Simulation summary

Compound, Space group, Case, Functional, Remark, Energy of substitution [eV]
GaRh2V, I4/mmm, "Ag substituting for Rh, 1-in-16 replacement", r2SCAN, -, 1.9
CsH2I, Pmmn, "Cl substituting for I, 1-in-8 replacement", PBEsol, -, -0.5
Cr3V, P4/mmm, "Mo substituting for vanadium, 1-in-8 replacement", r2SCAN, -, 0.5
Al2Ga3B3P8, P222, "Ge substituting for Ga (site 2 of 2), 1-in-6 replacement", PBEsol, -, 1.2
Cu3Au-type Ir3V, -, "Nb substituting for vanadium, 1-in-8 replacement", PBEsol, -, -0.4
HfSr2S4, Pbam, "Te substituting for S (next to 2 Hf), 1-in-16 replacement", PBEsol, -, 1.2
cristobalite-type GeO2, P41212, "In substituting for Ge, 1-in-8 replacement", PBEsol, -, 3.5
Y5Ge3, P63/mcm, "Sn substituting for Ge, 1 in 12", MS-B86bl, doubtful: it includes the strain energy of another functional's geometry, 0.2
In3GaAl3N7, R3m, "S substituting for N (site 3 of 7), 1 in 21", PET-OMat-S (machine-learned potential), -, 0.4
SnScO2, R-3m, "Mn substituting for Sn, 1-in-7 replacement", PBEsol, doubtful, 0.1
Ga7As5Sb2, Cm, "Te substituting for Sb (site 1 of 2), 1-in-6 replacement", PET-OMat-S+D3(BJ) (machine-learned potential), -, -0.2
ZrSnPt3Se10, P3m1, "Bi substituting for Se (site 7 of 10), 1 in 30", r²SCAN+D3(BJ), -, 0.5
CaMgIn, I4/mmm, "Zn substituting for Mg, 1 in 10", PBEsol, -, 0.0
orthorhombic perovskite TiBaO3, -, "Ce substituting for Ba, 1-in-6 replacement", r2SCAN, -, -0.7
TaMg2N3, C2/m, "Zr substituting for Ta, 1-in-6 replacement", optB86b-vdW, doubtful: it includes the strain energy of another functional's geometry, 0.5
Cd4S3Se, C2/m, "Cl substituting for S (site 2 of 2), 1-in-12 replacement", AM05, doubtful: it includes the strain energy of another functional's geometry, -0.8
Ti3Ta2C5, R-3m, "Ge substituting for C (next to 6 Ti), 1-in-20 replacement", r2SCAN, -, 3.6
ZrSe3, P21/m, "Ir substituting for Se (site 3 of 3), 1 in 24", MACE-MPA-0 (machine-learned potential), doubtful: it includes the strain energy of another functional's geometry, 3.2
Fe8TiY3, Cm, "Zn substituting for Fe (site 2 of 4), 1-in-24 replacement", r2SCAN, doubtful, -0.2
Rh5Al, Cmmm, "Zn substituting for Al, 1 in 6", PET-MAD-S 1.6 (machine-learned potential), -, 1.3
Bi2RhY, C2/m, "Au substituting for Rh, 1-in-8 replacement", SOGGA, doubtful: it includes the strain energy of another functional's geometry, 0.5
AlGa2PAs2, C2, "Pb substituting for Al, 1-in-6 replacement", SCAN, doubtful: it includes the strain energy of another functional's geometry, 2.5
211 MAX phase AlNb2C, -, "Cr substituting for Al, 1-in-8 replacement", r2SCAN, doubtful, 1.8
AmSb, R-3m, "Zr substituting for Am, 1 in 14", r2SCAN, doubtful: it includes the strain energy of another functional's geometry, 0.2